Computed values

Q: What does r2SCAN give for Al₉Co₂Mg (P6/mmm, No. 191)?
A: The unscreened Drude ħω_p is 4.35 eV, the smallest principal Drude plasma energy ħω_p is 3.92 eV, the energy of the lowest-lying plasmon is 16.06 eV, the solar absorptance of an opaque sample is 40 %, the luminous transmittance of a 10 nm thick film is 13 % and the width of the hyperbolic region is 0.00 eV.

Task: estimate the r2SCAN result for SnAl₂Pd₈ (C2/m, No. 12).
Answer: unscreened Drude ħω_p 5.50 eV, smallest principal Drude plasma energy ħω_p 5.05 eV, Q_LSP (−ε′/ε″) at 633 nm 0.44, solar absorptance of an opaque sample 34 %, luminous transmittance of a 10 nm thick film 30 % and width of the hyperbolic region 0.00 eV